Simulation summary

When the Ga_Si defect near the interface of SiO2 with the polar faces of Al0.25Ga0.75N (5.8 Å into the amorphous SiO2 from interface 2, the N face, (000-1), of Al0.25Ga0.75N against SiO2, at a site bonded to 4 O, Fermi level at the VBM of Al0.25Ga0.75N, against α-Ga and Si) is calculated with HSE06 (remark: one site in one model; a hybrid's energy for a metal is a doubtful reference; not checked against measurements), the formation energy (q = 0) is 5.61 eV and the formation energy (q = -1) is 6.32 eV.
When SiH3 on Si-terminated Mo3Si(110) with 8.9 Cl atoms per nm² preadsorbed (lateral cell area: 1.35 nm²) is calculated with rev-vdW-DF2 (remark: this method missed its lab check on clean surfaces; the layer rearranges into a higher form than its reference, and a lower one may exist), the energy of formation from SiH4(g) and H2(g) is 0.61 eV and the E_ads − E_ads(clean surface), positive if weaker is 1.79 eV.
We ran HSE06 on interstitial O defect near the interface between SiO2 and Si(001) under a 1.5% tensile biaxial strain (8.3 Å into the Si from interface 1, bonded to 2 Si at charge 0, Fermi level at the VBM of Si, against O2 molecules) (remark: one site in one model; not checked against measurements) and found that its formation energy (q = 0) is -2.87 eV.
When SiCl on Si-terminated NbSi2(10-12) with 3.9 N atoms per nm² preadsorbed (lateral cell area: 1.53 nm²) is calculated with RPBE//rev-vdW-DF2 (remark: the same calculation in rev-vdW-DF2 missed its lab check on clean surfaces; the surface itself rearranges; the layer has a lower arrangement that the search missed; the search may have missed a lower arrangement of the layer), the E_form (ref. SiH4(g), HCl(g), H2(g)) is -1.05 eV and the E_ads − E_ads(clean surface), positive if weaker is 0.11 eV.
We ran rev-vdW-DF2 on Hf(MeCp)2N adsorbed on Hf/N-terminated HfN(100) (remark: this method missed its lab check; an adsorbate's ring lies on the surface, and has nearly left its metal) and found that its formation energy relative to Hf(s), CH4(g), NH3(g) and H2(g) is 8.78 eV.
We ran optB88-vdW//rev-vdW-DF2 on atomic N adsorbed on Rh(111) precovered with 2.5 Me-amd per nm² (1.57 nm² cell, Me-amd: N,N'-dimethylacetamidinate) (remark: the same calculation in rev-vdW-DF2 missed its lab check on clean surfaces) and found that its energy of formation from NH3(g) and H2(g) is 0.33 eV.
We ran HISS on interstitial O in amorphous In-Ga-Zn oxide (In:Ga:Zn = 4:2:3) (at a site where it rests at charge 0 as a peroxide ion, with O bonded to In at 2.14 Å, In at 2.25 Å, In at 2.34 Å, and O bonded to In at 2.15 Å, Fermi level at the conduction band minimum, against ½O2) (remark: a learned potential made the glass; not checked against measurements, and a related check on crystals missed; a single hole may be bound too weakly; one site in one model) and found that its defect formation energy, q = -1 is 0.22 eV.
We ran rev-vdW-DF2 on COOH* on CH2CHCH2-precovered Ir(111), 2.9 CH2CHCH2 nm⁻² (lateral cell area: 1.03 nm²) (remark: this method missed its lab check on clean surfaces) and found that its E_form (ref. H2O(g), CH4(g), H2(g)) is 1.08 eV and its E_ads − E_ads(clean surface), positive if weaker is 0.05 eV.
We ran optB88-vdW//rev-vdW-DF2 on adsorbed OOH on Ru(0001) with preadsorbed O at 11.8 atoms/nm² (lateral cell area: 1.02 nm²) (remark: the same calculation in rev-vdW-DF2 missed its lab check on clean surfaces; an adsorbed state may be short-lived) and found that its energy of formation from H2O(g) and H2(g) is 3.29 eV.
We ran HSE06 on Zn_Al defect near the interface between amorphous Al2O3 and the amorphous InGaZnO4 beneath it (5.0 Å into the amorphous Al2O3 from interface 1, at a site bonded to 5 O, Fermi level at the VBM of amorphous InGaZnO4, against hcp Zn and fcc Al) (remark: one site in one model; a hybrid's energy for a metal is a doubtful reference; not checked against measurements) and found that its formation energy (q = +1) is 5.55 eV and its formation energy (q = 0) is 6.05 eV.
We ran r²SCAN on a near-interface interstitial H atom in the Al2SiO5-on-GaN(0001) stack (2.8 Å into a-Al2SiO5, interface 2 = N-face (000-1) GaN in contact with Al2SiO5, 1 O bonding in the +1 charge state, 1 Al bonding in the -1 charge state, Fermi energy at the GaN VBM, H2 molecules as reference) (remark: one site in one model; not checked against measurements) and found that its formation energy (q = 0) is 2.26 eV.
When O interstitial in amorphous In-Ga-O (In:Ga = 1:1) (site whose q = 0 optimized structure is a peroxide, cation distances 2.00 Å (Ga) and 2.16 Å (In) for one O, 2.22, 2.34 and 2.53 Å (all In) for the other, n-type limit with EF at the CBM, ½O2 reservoir) is calculated with DD-PBE0 (remark: a learned potential made the glass; not checked against measurements, and a related check on crystals missed; a single hole may be bound too weakly; one site in one model; includes a lasting rearrangement of the glass), the defect formation energy, q = -1 is 0.09 eV.
We ran HISS on Mo_Al near the amorphous Al2O3/MoS2 monolayer heterointerface (2.9 Å into the amorphous Al2O3 from interface 1, at a site bonded to 4 O, Fermi level at the VBM of monolayer MoS2, against bcc Mo and fcc Al) (remark: one site in one model; not converged with the cell's size; a hybrid's energy for a metal is a doubtful reference; not checked against measurements) and found that its formation energy (q = +1) is 2.07 eV.
When O interstitial in amorphous In-Zn-O (In:Zn = 5:1) (site hosting a peroxide anion at net defect charge 0, cation–O distances 1.95 Å (Zn) and 2.36 Å (In) for one atom, 2.12 Å (Zn) and 2.15 Å (In) for the other, electron chemical potential at the CBM, ½O2 reference state) is calculated with r²SCAN (remark: a learned potential made the glass; not checked against measurements, and a related check on crystals missed; one site in one model; includes a lasting rearrangement of the glass), the defect formation energy, q = -2 is -0.49 eV.
We ran rev-vdW-DF2 on SiIOH on (110)-oriented tetragonal MoSi2 with a mixed Mo/Si terminating layer (remark: this method missed its lab check; some starts fell apart, so it may be short-lived) and found that its E_f (vs. H2O(g), SiH4(g), HI(g), H2(g)) is -2.97 eV.
We ran RPBE//rev-vdW-DF2 on Hf(CH3O)(MeCp) adsorbed on Si-terminated HfSi(210) (axes b < c < a) (remark: the same calculation in rev-vdW-DF2 missed its lab check) and found that its formation energy relative to Hf(s), CH4(g), H2O(g) and H2(g) is 5.78 eV.
When SiHCl2 adsorbed on the Ni/Si-terminated (111) surface of NiSi precovered with 1.9 dmap per nm² (1.54 nm² cell, dmap: 1-dimethylamino-2-propoxide) is calculated with RPBE//rev-vdW-DF2 (remark: the same calculation in rev-vdW-DF2 missed its lab check on clean surfaces; the layer has a lower arrangement that the search missed), the E_form (ref. HCl(g), SiH4(g), H2(g)) is -2.06 eV.
We ran HISS on a Si-site vacancy close to the SiO2/4H-SiC interface, model 3 with SiO2 on both polar faces (5.8 Å into the 4H-SiC from interface 1, the Si face, (0001), of 4H-SiC against SiO2, at a site bonded to 4 C, Fermi level at the VBM of 4H-SiC, against Si) (remark: one site in one model; the defect moves or rebonds away from this site; not checked against measurements) and found that its formation energy (q = +2) is 3.80 eV and its formation energy (q = 0) is 7.68 eV.
When an As vacancy near the Al2O3/cation-terminated In0.5Ga0.5As(001) interface (7.9 Å into the In0.5Ga0.5As from interface 1, the upper cation-terminated (001) face of In0.5Ga0.5As against Al2O3, at a site bonded to 2 Ga + 2 In, Fermi level at the VBM of In0.5Ga0.5As, against grey As) is calculated with HISS (remark: one site in one model; not converged with the cell's size; not checked against measurements), the formation energy (q = -1) is 4.35 eV.
We ran optB88-vdW//rev-vdW-DF2 on adsorbed AlH(CH3) on Al-terminated NiAl(100) (remark: the same calculation in rev-vdW-DF2 missed its lab check) and found that its formation energy with respect to solid Al and gas-phase CH4 is -0.94 eV.
When Al(C2H5)2 adsorbed on Al/Cu-terminated θ-CuAl2(101) is calculated with RPBE//rev-vdW-DF2 (remark: the same calculation in rev-vdW-DF2 missed its lab check), the formation energy referenced to solid Al and gas-phase CH4 and H2 is 3.03 eV.
When interstitial H near the interface of amorphous Al2O3 on β-Ga2O3(-201) (0.2 Å into the β-Ga2O3 from interface 1, bonded to 1 O at charge +1, bonded to 3 Al at charge -1, Fermi level at the VBM of β-Ga2O3, against H2 molecules) is calculated with HSE06 (remark: one site in one model; includes a wider rearrangement of the stack; not converged with the cell's size; not checked against measurements), the formation energy (q = +1) is -3.11 eV.
We ran r²SCAN on Si_Hf defect near the interface between amorphous HfO2 and the amorphous In3GaZn2O8 beneath it (2.5 Å into the amorphous HfO2 from interface 1, at a site bonded to 8 O, Fermi level at the VBM of amorphous In3GaZn2O8, against Si and hcp Hf) (remark: one site in one model; not converged with the cell's size; not checked against measurements) and found that its formation energy (q = +4) is 4.48 eV, its formation energy (q = +3) is 3.79 eV and its formation energy (q = 0) is 3.57 eV.
When N_O defect near the interface between amorphous SiO2 and the amorphous InGaZnO4 beneath it (0.3 Å into the amorphous SiO2 from interface 1, at a site bonded to 1 In + 1 Si + 1 Zn, Fermi level at the VBM of amorphous InGaZnO4, against N2 molecules and O2 molecules) is calculated with HISS (remark: one site in one model; includes a wider rearrangement of the stack; not converged with the cell's size; an unsure charge correction; its depth differs with its charge; not checked against measurements), the formation energy (q = +5) is -6.31 eV.
When BH2 adsorbed on Mo(110) precovered with 2.3 (Cp) per nm² (1.75 nm² cell) is calculated with RPBE//rev-vdW-DF2 (remark: the same calculation in rev-vdW-DF2 missed its lab check on clean surfaces), the energy of formation from BH3(g) and H2(g) is -1.89 eV.
When the Cl-for-O substitution in amorphous In-Ga oxide with 1 In to every 5 Ga (O position with first-shell Ga at 1.87, 1.91, 1.92 Å in the undefected host, EF at the CB minimum, (1/2)Cl2 and (1/2)O2 as energy references) is calculated with DD-PBE0 (remark: a learned potential made the glass; not checked against measurements; one site in one model; includes a lasting rearrangement of the glass), the defect formation energy, q = +1 is 2.65 eV.
When V_O near the orthorhombic HfO2(100)/amorphous Al2O3 interface (1.9 Å into the amorphous Al2O3 from interface 2, at a site bonded to 3 Al, Fermi level at the VBM of orthorhombic HfO2, against O2 molecules) is calculated with HSE06 (remark: one site in one model; a lower structure may be missing; not checked against measurements), the formation energy (q = +2) is -1.16 eV.
When the N-for-O substitution in amorphous Ga-Zn oxide with 1 Ga to every 2 Zn (O site, d(O–Ga) = 1.89, 1.95 Å and d(O–Zn) = 2.09, 2.15 Å in the defect-free cell, EF = E_CBM, chemical potentials from ½N2 and ½O2) is calculated with r²SCAN (remark: a learned potential made the glass; not checked against measurements, and a related check on crystals missed; one site in one model; may include the glass's own relaxation), the defect formation energy, q = +1 is 4.61 eV and the defect formation energy, q = -1 is 3.35 eV.
We ran HISS on V_Ge near the SiO2/Ge(001) interface (interface 1, 2.0 Å deep in Ge, site with Ge coordination number 4, μe at the VBM of Ge, Ge as the atomic reservoir) (remark: one site in one model; not converged with the cell's size; not checked against measurements) and found that its formation energy (q = 0) is 3.22 eV, its formation energy (q = -1) is 3.54 eV, its formation energy (q = -2) is 3.92 eV, its formation energy (q = -3) is 5.17 eV and its formation energy (q = -4) is 6.72 eV.
We ran r2SCAN+rVV10//rev-vdW-DF2 on SiH3SiHSiH3 adsorbate on tetragonal WSi2(112) (Si termination) precovered with N(CH3)2 at 4.0 nm⁻² (lateral cell area: 1.24 nm²) (remark: the same calculation in rev-vdW-DF2 missed its lab check on clean surfaces) and found that its energy of formation from SiH4(g) and H2(g) is -0.17 eV and its E_ads − E_ads(clean surface), positive if weaker is 0.98 eV.
When SiH3SiHSiH3/RhSi(011) (MnP-type, b < a < c setting, Si-terminated) with 12.6 Si/nm² preadsorbed (lateral cell area: 1.58 nm²) is calculated with RPBE//rev-vdW-DF2 (remark: the same calculation in rev-vdW-DF2 missed its lab check on clean surfaces; the search may have missed a lower arrangement of the layer), the energy of formation from SiH4(g) and H2(g) is -0.07 eV.
When N_O defect near the interface between amorphous Al2O3 and the amorphous InGa3Zn2O8 beneath it (5.2 Å into the amorphous Al2O3 from interface 1, at a site bonded to 4 Al, Fermi level at the VBM of amorphous InGa3Zn2O8, against N2 molecules and O2 molecules) is calculated with HSE06 (remark: one site in one model; not checked against measurements), the formation energy (q = 0) is 5.25 eV and the formation energy (q = -1) is 7.49 eV.